Calculated properties

Task: estimate the r2SCAN result for In3 N2 Sc7 (I4/mmm) (temperature: 300, grain: 20).
Answer: share of the heat-carrying phonons' scattering that is by four-phonon collisions at 300 K by the Boltzmann equation in r2SCAN 5.2 % and free path beyond which half of the heat is carried at 300 K by the Boltzmann equation in r2SCAN 58.6 nm

Task: estimate the Boltzmann equation in r2SCAN+rVV10 result for 1T-vanadium(II) chloride (temperature: 300) (remark: without scattering by spins).
Answer: mean lattice thermal conductivity at 300 K by the Boltzmann equation in r2SCAN 11.75 W/(m K), lattice thermal conductivity in its worst direction at 300 K by the Boltzmann equation in r2SCAN 1.75 W/(m K) and ratio of the lattice thermal conductivity in r2SCAN with dispersion forces at 300 K in the best direction to that in the worst 9.6

Q: What does r2SCAN give for Cd1 Te5 Zn4 (P3m1)?
A: The volume is 29.9 Å³/atom.

Q: What does r2SCAN, from the optical spectrum give for A15 trimolybdenum silicide?
A: The plasma energy of the free electrons is 5.85 eV.

Task: estimate the AMSET without the carriers' screening of phonons (r2SCAN's bands fitted to HSE06's, with spin-orbit coupling) result for S2 Sb2 Se1 (R-3m).
Answer: share of polar phonons in the pure crystal's scattering of electrons at 600 K 93 %, ratio of the best axis's peak power factor with electrons at 600 K by AMSET to the worst axis's at that doping 40.1, peak power factor with electrons at 600 K by AMSET along the best axis 8.1 μW/(cm K²), conductivity with 10¹⁹ electrons per cm³ at 600 K by AMSET 78 S/cm and mobility with 10¹⁹ electrons per cm³ at 600 K by AMSET 49 cm²/(V s)

Task: estimate the a model fitted to full electron-phonon transport (PBEsol, on bands fitted to HSE06's) result for diamond cubic silicon.
Answer: best power factor with electrons, as a mean over directions, by a model fitted to full matrix elements 130 μW/(cm K²)

Task: estimate the r2SCAN result for the (111) mercury tungstate surface (C2/c).
Answer: ionization potential 7.71 eV

Task: estimate the r2SCAN result for the (101) Cr1 Cu1 S4 Sn1 surface (P4122) (remark: may be polar).
Answer: surface energy 0.67 J/m2

Q: What does r2SCAN give for Cr4SiSe8 (F-43m)?
A: The free path beyond which half of the heat is carried at 300 K by the Boltzmann equation in r2SCAN is 139.7 nm and the share of the heat-carrying phonons' scattering that is by four-phonon collisions at 300 K by the Boltzmann equation in r2SCAN is 3.8 %.

Task: estimate the r2SCAN result for Co1 N2 Sr2 (I4/mmm).
Answer: density 4.70 g/cm³, energy above competing phases -3 meV/atom and cohesive energy 4.26 eV/atom

Task: estimate the r2SCAN result for Nb5 Rh1 (C2/m).
Answer: density 9.13 g/cm³, energy above competing phases 57 meV/atom, cohesive energy 6.43 eV/atom and states at Fermi level 0.68 per eV per atom

Task: estimate the Boltzmann equation in r2SCAN result for SrSb (P-62m) (remark: without scattering by electrons).
Answer: ratio of the best direction's lattice thermal conductivity to the worst's at 300 K by the Boltzmann equation in r2SCAN 1.12, lattice thermal conductivity in its worst direction at 300 K by the Boltzmann equation in r2SCAN 2.45 W/(m K) and mean lattice thermal conductivity in r2SCAN at 300 K 2.55 W/(m K)